Computed values

Crystal	Symmetry	Case	Method	Remark	Result
Mg$_{2}$NiO$_{4}$	Imma	$\mathrm{Pt_{Ni}}$ defect, 1 of 4 replaced	DFT-r2SCAN	-	a 5.871 angstrom; b 5.841 angstrom; lattice parameter c 8.395 angstrom; average distance from the dopant site to its 6 nearest neighbors 2.023 angstrom; relative change in volume per atom 2.568 %
EuFCl	P4/nmm	(100) surface, 8.0 Å film	HSEsol	-	calculated E$_{gap}$ 2.4 eV
Sr$_{2}$Ca$_{3}$Bi$_{2}$O$_{2}$	P$\bar{4}$m2	-	DFT (LDA)	-	effective mass of electrons 0.13 m_0
Nb$_{4}$Ru	C2/m	(100) surface plane, 12.9 Å thick	r2SCAN+SOC	-	density of states within about 0.2 eV of the Fermi energy 0.898 states/eV per atom
V$_{3}$Ru	Cmcm	(001) surface plane, 8.4 Å thick	WC	-	density of states within about 0.2 eV of the Fermi energy 1.081 states/eV per atom
Mg14YSn	P-6m2	neutral Sn-on-Mg antisite (next to 12 Mg), 32-atom cell, from the pure elements	PET-OMAD-S (machine-learned potential)	-	formation enthalpy -0.4 eV
NaHgSe	C2/m	(010) surface plane, 13.4 Å thick	r2SCAN-L	-	conduction band minimum below the vacuum level 2.9 eV
CaPdNiAl5	Imm2	(100) surface, 9.8 Å film	DFT-HSE06	-	density of states within about 0.2 eV of the Fermi energy 0.402 states/eV per atom
Ca$_{4}$Cu$_{3}$Zn	Pmm2	neutral $\mathrm{C_{i}}$ defect, calculated in a cell of 32 atoms	rev-vdW-DF2	-	density of states within about 0.4 eV of the Fermi energy 0.580 states/eV per atom
InAl$_{3}$AsSb$_{3}$	Cm	(010) surface plane, 8.7 Å thick	HSEsol	-	calculated E$_{gap}$ 1.4 eV
TaIrCo$_{4}$	F$\bar{4}$3m	$\mathrm{Fe_{Co}}$ defect, 1 of 16 replaced	DFT-PBEsol	-	ΔE$_{sub}$ -0.2 eV
Y$_{2}$Sc$_{4}$AlN$_{7}$	R$\bar{3}$m	neutral $\mathrm{V_{Y}}$ defect, calculated in a cell of 42 atoms	DFT-HSE06	doubtful	cell spin magnetic moment 1 μB
Ba$_{6}$Ni$_{5}$O$_{15}$	R32	$\mathrm{Co_{Ni}}$ defect (site 2 of 3), 1 of 5 replaced	TASK	-	cell spin magnetic moment 2.998 μB; maximum spin magnetic moment on a single atom 1.751 μB
ordered Cd$_{0.6}$Zn$_{0.4}$S	Imm2	neutral $\mathrm{Cd_{i}}$ defect, 30-atom supercell, referenced to the pure elements	DFT-r2SCAN	-	formation enthalpy 3.4 eV
LaFeAl2O6	R3	-	LDA+U	not the ground state	maximum spin magnetic moment on a single atom 4.188 μB
NiZnAs	P4/nmm	(001) surface plane, 5.5 Å thick	DFT-HSE06	-	E$_{vac}$ − E$_{F}$ 4.8 eV
CsYSnCl6	P312	(11-20) surface, 7.2 Å film	HSE12s	doubtful: it includes the strain energy of another functional's geometry	surface energy 0.1 J/m²
ZrTaNi$_{4}$	F$\bar{4}$3m	-	EAM (force field)	-	ν$_{VRH}$ 0.311; longitudinal acoustic velocity (polycrystalline average) 4.792 km/s; transverse elastic wave velocity in the polycrystal 2.507 km/s; Debye temperature derived from elastic moduli 355.0 K
silver indium selenide (AgInSe$_{2}$)	R$\bar{3}$m	-	DFT-PBEsol	-	density of states within about 0.4 eV of the Fermi energy 0.362 states/eV per atom
WSi3O8	C222	-	SOGGA11	doubtful: the cell and its end members may not have kept one structure	mixing enthalpy with respect to I41/amd WO$_{2}$ and I41/amd SiO$_{2}$ 249.6 meV atom⁻¹
SrSiAs$_{2}$O$_{8}$	C2/m	-	DFT-HSE06	doubtful: it includes the strain energy of another functional's geometry	formation energy -2.1 eV/atom
V$_{3}$Co$_{7}$	C2/m	-	r2SCAN+rVV10	-	density of states within about 0.2 eV of the Fermi energy 0.840 states/eV per atom
BaAuAl2Ge	I4mm	-	r2SCAN+SOC	-	density of states within about 0.4 eV of the Fermi energy 0.295 states/eV per atom
copper zinc silicon sulfide (Cu$_{2}$ZnSiS$_{4}$)	Pmn2$_{1}$	$\mathrm{Sb_{Si}}$ defect, 1 of 4 replaced	BEEF-vdW	doubtful: it includes the strain energy of another functional's geometry	ΔE$_{sub}$ 2.3 eV
CoAgCu4	P4mm	(110) surface, 3.7 Å film	HISS	doubtful: it includes the strain energy of another functional's geometry	surface energy 1.2 J/m²
RhPtGe$_{2}$	Pmn2$_{1}$	$\mathrm{Ag_{Rh}}$ defect, 1 of 8 replaced	MACE-MPA-0 (machine-learned potential)	-	ΔE$_{sub}$ 1.6 eV
SnSO	Imma	-	DFT-PBEsol	-	atomic volume 18 Å3/atom
LaSbO4	C2/c	-	DFT-PBEsol	doubtful	reciprocal of the direction-averaged inverse hole effective mass 1.857 m_0
InAlBP$_{3}$	Cm	-	PET-OMat-S (machine-learned potential)	-	G$_{VRH}$ 52.16 GPa; Hill-averaged Young's modulus 130.9 GPa; ν$_{VRH}$ 0.255; longitudinal acoustic velocity (polycrystalline average) 6.633 km/s; transverse elastic wave velocity in the polycrystal 3.806 km/s; Debye temperature derived from elastic moduli 472.8 K
ScCuSe$_{2}$	P3m1	(11$\bar{2}$0) surface plane, 7.8 Å thick	DFT-HSE06	-	calculated E$_{gap}$ 2.3 eV
Ba$_{3}$BiO	R$\bar{3}$m	-	DFT-r2SCAN	-	a 7.700 angstrom; lattice parameter c 9.437 angstrom
Sc$_{6}$Ga$_{2}$N	Fm$\bar{3}$m	$\mathrm{Zn_{Ga}}$ defect, 1 of 8 replaced	DFT (LDA)	doubtful: it includes the strain energy of another functional's geometry	ΔE$_{sub}$ 0.8 eV